Computed values

Compound & Space group & System & Method & Remark & Result \\
\hline
iridium oxide & #205 & at 20 GPa & rSCAN & - & electronic DOS in a window of about ±0.4 eV centered on the Fermi energy 0.592 states/eV per atom \\
MnFe$_2$Al$_4$ & #166 & - & GGA-PBEsol & doubtful & electronic DOS in a window of about ±0.4 eV centered on the Fermi energy 0.453 states/eV per atom; largest atomic spin magnetic moment 2.792 μ_B \\
Sn$_2$Se$_3$Te & #187 & at the lattice parameters of Ti$_2$Se$_3$Te & r2SCAN+rVV10 & - & electronic DOS in a window of about ±0.4 eV centered on the Fermi energy 0.411 states/eV per atom \\
mu-Mo$_6$Co$_7$ & - & uniaxial [0001] strain of +2.4% & GGA-PBEsol & - & electronic DOS in a window of about ±0.4 eV centered on the Fermi energy 1.228 states/eV per atom; spin polarisation of the electronic states near the Fermi level -4.60 %; largest atomic spin magnetic moment 0.930 μ_B; strain energy E$_s$ 9.461 meV atom⁻¹; tension-positive uniaxial stress 10.25 GPa \\
NiIn$_5$ & #140 & +1.5% isotropic strain within the (001) plane & rVV10 & - & electronic DOS in a window of about ±0.4 eV centered on the Fermi energy 0.364 states/eV per atom \\
Cu$_{10}$AlPt & #189 & - & revTPSS & - & electronic DOS in a window of about ±0.4 eV centered on the Fermi energy 0.359 states/eV per atom \\
Sc$_4$Ni$_6$SiGe & #164 & uniaxial [11$\bar{2}$0] strain of -1.6% & GGA-PBEsol & - & electronic DOS in a window of about ±0.4 eV centered on the Fermi energy 0.606 states/eV per atom; strain energy E$_s$ 2.705 meV atom⁻¹; tension-positive uniaxial stress -4.064 GPa \\
CuRh$_5$Al$_9$ & #146 & at 6 GPa & GGA-PBEsol & - & electronic DOS in a window of about ±0.4 eV centered on the Fermi energy 0.420 states/eV per atom \\
Ti3GaVSe8 & R3m & - & rMS-RPBEl & - & electronic DOS in a window of about ±0.4 eV centered on the Fermi energy 0.269 states/eV per atom; spin polarisation of the electronic states near the Fermi level -38.65 %; largest atomic spin magnetic moment 1.925 μ_B \\
CrV$_2$CN$_2$ & #69 & - & r²SCAN & - & electronic DOS in a window of about ±0.4 eV centered on the Fermi energy 0.533 states/eV per atom; largest atomic spin magnetic moment 1.968 μ_B \\
HfMnRhFe & #216 & - & GGA-PBEsol & - & electronic DOS in a window of about ±0.4 eV centered on the Fermi energy 0.848 states/eV per atom; spin polarisation of the electronic states near the Fermi level 33.17 %; largest atomic spin magnetic moment 3.127 μ_B \\
HfZr4Se5Te5 & P3m1 & +3% uniaxial strain along [1-100] & rev-vdW-DF2 & - & electronic DOS in a window of about ±0.4 eV centered on the Fermi energy 0.294 states/eV per atom; strain energy E$_s$ 5.593 meV atom⁻¹; tension-positive uniaxial stress 2.190 GPa \\
MnSnGe & #107 & up-down-up-down spin configuration & GGA-PBEsol & doubtful & electronic DOS in a window of about ±0.4 eV centered on the Fermi energy 0.626 states/eV per atom; energy relative to the ferromagnetically initialized state 8.206 meV per Mn atom \\
Si$_2$AsP & #38 & at the lattice parameters of Ge$_2$AsP & BEEF-vdW & - & electronic DOS in a window of about ±0.4 eV centered on the Fermi energy 0.227 states/eV per atom \\
Hf$_5$PbSe$_8$ & #12 & -1% isotropic strain within the (100) plane & r2SCAN+rVV10 & - & electronic DOS in a window of about ±0.4 eV centered on the Fermi energy 0.401 states/eV per atom; strain energy E$_s$ 2.132 meV atom⁻¹; average in-plane normal stress (+ tensile, − compressive) -1.510 GPa \\
Hf$_2$Te & #12 & - & HSE06 & - & electronic DOS in a window of about ±0.4 eV centered on the Fermi energy 0.480 states/eV per atom \\